orthorhombic antimony(III) selenide, S_Se center, substitutional on Wyckoff letter c (multiplicity 4), antimony coordination number 3, mean neighbour distance 2.76 Å
functional: DD-RSH-CAM
S–Se nearest-neighbour bond length for charge +2: 2.24 Å
displacement of S from the lattice site in charge state +2: 0.88 Å